Calculated properties

copper ferrite (CuFe$_2$O$_4$) (I4$_1$/amd), sodium substitutional on copper, 1 in 4 by PW91 (remark: doubtful: it includes the strain energy of another functional's geometry) => substitution energy -1.76 eV
As1 Nb4 P3 (Pmm2), tellurium substitutional on arsenic, 1 in 4 by DFT (PBE) => substitution energy 1.29 eV
As1 Ga2 In2 Sb3 (P1), aluminum substitutional on gallium (next to 4 Sb), 1 in 8 by r2SCAN+D3(BJ) (remark: doubtful: it includes the strain energy of another functional's geometry) => substitution energy -0.05 eV
B3 zinc oxide, indium substitutional on zinc, 1 in 16 by PBE+D3 (remark: doubtful: it includes the strain energy of another functional's geometry) => substitution energy 0.35 eV
Br1 Cl3 Li4 (Cmmm), tellurium substitutional on chlorine (site 2 of 2), 1 in 12 by RPBE (remark: doubtful: it includes the strain energy of another functional's geometry) => substitution energy 4.10 eV
Fe-Ni compound FeNi$_2$ (I4/mmm), manganese substitutional on iron, 1 in 9 by r2SCAN meta-GGA (remark: doubtful: it includes the strain energy of another functional's geometry) => substitution energy -0.03 eV
ZnAlGaSe4 (I-4), Ge substituting for Ga, 1 in 5 by PET-OMat-S (machine-learned potential) => substitution energy 1.38 eV
calcite-type indium borate, silicon substitutional on boron, 1 in 8 by PW91 (remark: doubtful: it includes the strain energy of another functional's geometry) => substitution energy 2.15 eV
ScGaAlN3 (P3m1), Si substituting for Ga (site 2 of 2), 1 in 6 by MACE-MPA-0+D3(BJ) (machine-learned potential) => substitution energy -1.25 eV
B1 C1 Zr2 (R$\bar{3}$m), tantalum substitutional on zirconium, 1 in 14 by DFT (PBE) => substitution energy -0.22 eV
B2 N1 P1 (P3m1), silicon substitutional on phosphorus, 1 in 9 by r2SCAN meta-GGA => substitution energy 1.76 eV
silica (SiO$_2$) (P1), silver substitutional on silicon (site 4 of 4), 1 in 8 by DFT (PBE) => substitution energy 11.59 eV